Calculated properties

Q: What does rev-vdW-DF2 give for the reaction AlCpCl2* → AlCpCl* + Cl* on Al/Ni-terminated NiAl(110)?
A: The Al-Cl distance in the transition state (breaking bond) is 2.79 Å, the magnitude of the transition state's imaginary frequency (rigid slab) is 46 cm-1, the net Bader charge on the adsorbate in the transition state is -0.38 e and the zero-point correction to the forward barrier is -0.02 eV.

Task: estimate the rev-vdW-DF2 result for AlCl4(a) → AlCl3(a) + Cl(a) on the Al-terminated (001) face of θ-CuAl2.
Answer: Al-Cl distance in the transition state (breaking bond) 3.85 Å, magnitude of the transition state's imaginary frequency (rigid slab) 43 cm-1, net Bader charge on the adsorbate in the transition state -1.97 e and zero-point correction to the forward barrier -0.01 eV

Task: estimate the rev-vdW-DF2 result for the reaction Al(CH3CH(CH2)CH3)Cl* → Al(CH3CH(CH2)CH3)* + Cl* on Al-terminated γ-TiAl(110).
Answer: Al-Cl distance in the transition state (breaking bond) 3.47 Å, magnitude of the transition state's imaginary frequency (rigid slab) 28 cm-1, net Bader charge on the adsorbate in the transition state -0.90 e and zero-point correction to the forward barrier 0.00 eV

Task: estimate the rev-vdW-DF2 result for the reaction AlCpCl* → Al(Cp)* + Cl* on Al-terminated RuAl(100).
Answer: Al-Cl distance in the transition state (breaking bond) 3.53 Å, magnitude of the transition state's imaginary frequency (rigid slab) 19 cm-1, net Bader charge on the adsorbate in the transition state 0.06 e and zero-point correction to the forward barrier 0.01 eV

Q: What does rev-vdW-DF2 give for the surface reaction AlBr2Cl_ads → AlBr2_ads + Cl_ads on Al3Sc(111), Al/Sc termination?
A: The Al-Cl distance in the transition state (breaking bond) is 2.88 Å, the magnitude of the transition state's imaginary frequency (rigid slab) is 36 cm-1, the net Bader charge on the adsorbate in the transition state is -1.25 e and the zero-point correction to the forward barrier is -0.01 eV.

Q: What does rev-vdW-DF2 give for the loss of one Cl atom from adsorbed Al(CH3)2Cl to the Ni(111) surface, leaving Al(CH3)2* and Cl* (remark: the path may not begin at the reactant's pose; it probably has a faster way to split)?
A: The Al-Cl distance in the transition state (breaking bond) is 2.68 Å, the magnitude of the transition state's imaginary frequency (rigid slab) is 28 cm-1, the net Bader charge on the adsorbate in the transition state is 0.32 e and the zero-point correction to the forward barrier is 0.00 eV.

Task: estimate the rev-vdW-DF2 result for Al–Cl bond cleavage (Al(N(CH3)2)3Cl* → Al(N(CH3)2)3* + Cl*) on the Al/Ir termination of IrAl(110).
Answer: Al-Cl distance in the transition state (breaking bond) 2.73 Å, magnitude of the transition state's imaginary frequency (rigid slab) 35 cm-1, net Bader charge on the adsorbate in the transition state -0.27 e and zero-point correction to the forward barrier -0.06 eV

Task: estimate the rev-vdW-DF2 result for the reaction AlH2Cl* → AlH2* + Cl* on Ir(111) (remark: the barrier may be far too high, as the path may not begin at the reactant's lowest pose).
Answer: Al-Cl distance in the transition state (breaking bond) 3.76 Å, magnitude of the transition state's imaginary frequency (rigid slab) 39 cm-1, net Bader charge on the adsorbate in the transition state 0.83 e and zero-point correction to the forward barrier -0.03 eV

Q: What does rev-vdW-DF2 give for Cl atom transfer from adsorbed AlH(CH3)2Cl to the Al-terminated Al3Ti(110) surface, leaving AlH(CH3)2*?
A: The Al-Cl distance in the transition state (breaking bond) is 3.29 Å, the magnitude of the transition state's imaginary frequency (rigid slab) is 24 cm-1, the net Bader charge on the adsorbate in the transition state is -1.48 e and the zero-point correction to the forward barrier is -0.01 eV.